Compound & Symmetry & Theory & K$_0$ [GPa] \\
\hline
ScTi4N4 & I4/m & GGA-PBEsol & 229 \\
orthorhombic ordered In$_{0.8}$Ga$_{0.2}$N & Cmc2$_1$, no. 36 & r²SCAN & 149 \\
monoclinic Cd$_2$Sn$_3$O$_8$ & C2/m, no. 12 & r²SCAN & 117 \\
KSrGeNbO6 & F-43m & r²SCAN & 195 \\
monoclinic Ba$_2$SmMoO$_6$ & C2/m, no. 12 & r²SCAN+U & 139 \\
tetragonal Sc$_4$In$_4$N & P4/mmm, no. 123 & r²SCAN & 85 \\
orthorhombic Al$_2$TaO$_4$N & Pnma, no. 62 & r²SCAN & 209 \\
In7As5S3 & P3m1 & r²SCAN+rVV10 & 44 \\
V7MnFe16Ga4Al4 & I4/mmm & r²SCAN & 238 \\
tetragonal ZnBeTe$_2$ & P$\bar{4}$m2, no. 115 & r²SCAN+rVV10 & 57 \\
rhombohedral Ho$_3$Mn$_2$Ni$_7$ & R$\bar{3}$m, no. 166 & r²SCAN & 130 \\
Hf4Ta3Mo4Os & C2/m & r²SCAN & 202 \\